First-principles data

Formula  Symmetry  Functional  Result
Fe2RhTi3  P4/mmm  DFT-r2SCAN  unscreened plasma energy of free electrons 4.32 eV; lowest plasmon 14.18 eV; sunlight absorbed by an opaque piece 43 %; daylight through a 10 nm film 23 %; width of hyperbolic range 0.00 eV; mean interband ε2 from 800 to 2500 nm 35
Ca3Au8Bi  R3m  DFT-r2SCAN  unscreened plasma energy of free electrons 3.01 eV; least unscreened plasma energy over polarisations 2.20 eV; lowest plasmon 9.35 eV; plasmonic quality −ε1/ε2 at 633 nm 0.51; sunlight absorbed by an opaque piece 36 %; daylight through a 10 nm film 29 %